Simulation summary

Formula & Functional & Remark & log10 of the forward rate constant in s⁻¹ at 200 °C & log10 of the forward rate constant in s⁻¹ at 300 °C & log10 of the forward rate constant in s⁻¹ at 400 °C & log10(k$_{rev}$/s⁻¹) at 300 °C, per site at unit coverages \\
\hline
the reaction Mo(HN(CH3)2)(N(CH3)2)(NH2)* → Mo(N(CH3)2)(NH2)* + HN(CH3)2* on Mo/N-terminated β-Mo2N(001) & harmonic transition-state theory on RPBE//rev-vdW-DF2 & only an estimate, as no saddle converged & 7.4 & 8.6 & 9.4 & 7.8 \\
dissociation step *CH$_2$C(CH$_2$)N → *CH$_2$CN + *CH$_2$ on the (111) facet of NiSi terminated by both Ni and Si & harmonic transition-state theory on optB88-vdW//rev-vdW-DF2 & the same calculation in rev-vdW-DF2 missed its lab check on barriers; the surface itself rearranges & -7.6 & -4.0 & -1.4 & -2.0 \\